First-principles data

solid Al2(C6H14NO)2(Me)4 (C6H14NO has SMILES CNCC(C)(C)C[O-]), molecular crystal, SG P21/c, 2 f.u./primitive cell / rev-vdW-DF2 / mean Al–O bond distance: 1.919 Å / mean Al–C bond distance: 2.009 Å / mean Al–N bond distance: 2.194 Å / shortest intermolecular carbon–hydrogen contact distance: 2.46 Å / min. intermol. H-H dist.: 2.04 Å / shortest intermolecular nitrogen–hydrogen contact distance: 2.83 Å